Simulation summary

formula	symmetry	system	method	remark	result
hydroxylated (101) face of α-cristobalite SiO₂ with 4.9 OH nm⁻² present as single silanols	-	band of the bend of OH bonded to Hf and Zr (the highest in wavenumber of 3 such; one mode per cell) at the reacting site after the step Zr-O-H* + HfCl4 → Zr-O-HfCl3* + HCl (earlier: ZrCl4 binds at O-H and loses Cl as HCl, then H2O replaces the grafted group's Cl with OH, releasing HCl (three times)), cell area 1.6 nm²	rev-vdW-DF2	such values missed their lab check in r2SCAN+rVV10; the product may have lower forms	harmonic frequency ω 765 1/cm
IGZO	No. 10	lithium replacing zinc neighboring a zinc-on-gallium antisite, Ga and Zn ordered in rows, charge -1, spin 1/2, about C1 symmetry, nucleus: In with 6 O at 2.14 to 2.25 Å, 3.11 Å from the atom with the most spin	DD-PBE0 on HSE06 geometries	-	¹¹⁵In nuclear quadrupole coupling constant 193 MHz; spin density integrated over the atom's Voronoi cell -0.002 electrons
HF attack on an In(OH)₂(H₂O)-AsH₂ cluster representing InAs with In–As bond rupture in aqueous medium	-	no additional explicit waters, 1 M etchant, path with the incoming group binding the metal first	PBE0-D3(BJ)/SMD//B3LYP-D4	this method missed its lab check; includes the metal's uptake of water; the metal may hold too few waters	reactant-complex free energy at 25 °C, referenced to the free reactants -34.1 kJ mol⁻¹; Gibbs energy of the first transition state relative to the separated reactants, 2 H transfers, 25 °C 56.4 kJ mol⁻¹; ΔG(INT1) relative to the separated reactants, bond intact and no new ligand but water on the metal, 25 °C 22.2 kJ mol⁻¹; G_rel of the second TS (H transfer and In–F bond formation, 25 °C, zero at the isolated reactants) 49.9 kJ mol⁻¹; ΔG of the second intermediate vs. separated reactants (bond intact, new ligand other than H2O on the metal, 25 °C) 14.9 kJ mol⁻¹; relative Gibbs energy of the post-reaction complex (25 °C, separated reactants as zero) 28.8 kJ mol⁻¹
α-quartz germanium oxide	No. 152	oxygen-site vacancy, μ_tot(q = +1) = 1 μB, μ_tot(q = 0) = 0 μB, q = +1 in a metastable atomic configuration	HISS	one charge is never the lowest (negative U); such values missed their lab check	Eem^vert (e⁻ capture, initial q = +1) 3.06 eV; vertical optical transition energy for electron ionization at q = 0 6.57 eV; vertical emission energy for radiative hole capture at charge state 0 0.34 eV; vertical photoionization energy for hole emission from charge state +1 3.85 eV
clean (100) surface of silicon with p(2×2) ordering of buckled dimers	-	C atom (in C4H12NSi; bonded to 3 H and C; one of 2 alike) of reacted SiH2(NEt2)2 (split into C4H12NSi (on Si) and C4H10N (on Si)), adsorbed at an areal density of 0.42/nm²	r²SCAN+rVV10	other products may be lower	d_C-H 1.09 Å; bond distance R(C–C) 1.51 Å; height above the topmost non-hydrogen atom of the adsorbate-free surface 1.7 Å
heavily doped InAs (F-43m) with 3.12% substitution of As by N ([N] = 5.6×10²⁰ cm⁻³)	-	without spin-orbit coupling, r2SCAN+rVV10 cell size and shape kept as before doping, periodically spaced neutral dopants	TASK on r²SCAN geometries	not checked against measurements	number of free carriers each dopant contributes to the host bands 0.00
Cl/Si₀.₅Ge₀.₅(100)-(2×1) at a coverage of one Cl on each dimer atom	-	etch step (*Si)GeCl3 + *Si-Cl → *Si-*Si + GeCl4(g), where the two that stay were already bonded before the step (GeCl4 leaving, with a neighbour's Cl; once the site has reacted with 2 HCl), four-coordinate Ge site, Ge-Cl = 2.15/2.15/2.15 Å and Ge-Si = 2.43 Å in the initial state, 2.43 Å bond dissociates, 1.22 nm² periodic cell	RPBE//r²SCAN+rVV10	r2SCAN+rVV10 missed its lab check on desorption; includes the strain of a crowded layer; may include the relief of strain in an etched pit; one random arrangement of the alloy	ΔE for the reaction giving separated products -0.16 eV
HCl adsorbate on the Si termination of NbSi₂(101̄2) with an existing SiCl adlayer (3.9 SiCl nm⁻²)	-	surface cell area 1.53 nm²	r²SCAN+rVV10//rev-vdW-DF2	the same calculation in rev-vdW-DF2 missed its lab check on clean surfaces	Ead (negative = bound) -0.29 eV; change in adsorbate binding energy from the clean surface (positive = weakened, negative = strengthened) -0.07 eV
zircon (ZrSiO₄)	-	molybdenum interstitial	DD-RSH-CAM	a lower state may be missing; this method missed its lab check on levels	free-to-bound emission linewidth at 300 K (hole capture in charge state +2) 0.72 eV
wurtzite AlN	P63mc	Ca on Al's site next to Zn on Al's site, charge -1, spin 1/2, about Cs symmetry, nucleus: Al with 4 N at 1.88 to 1.90 Å, 3.21 Å from the atom with the most spin	PBEsol on HSE06 geometries	the isotropic part lacks core polarization	²⁷Al isotropic hyperfine coupling constant 0.87 MHz; b(²⁷Al) = (A∥ − A_iso)/2 0.53 MHz
Pd(111) + 15.3 F/nm² (adsorbed on the bare surface)	-	0.79 nm² surface cell	r²SCAN+rVV10	a rebuilt layer, which a real surface needn't reach; its electronic state is in doubt; r2SCAN+rVV10's magnetism here may be an artefact	broken back-bond count per simulation cell 22
amorphous InGaO_x (In/Ga = 3/1)	-	O atom (bonded to 3 In and 1 Ga at 2.04 to 2.22 Å), quenched sample no. 5, free of defects	HSE06 on r²SCAN geometries	such values missed their lab check; a learned potential made the glass	NQCC C_Q for ¹⁷O 2.74 MHz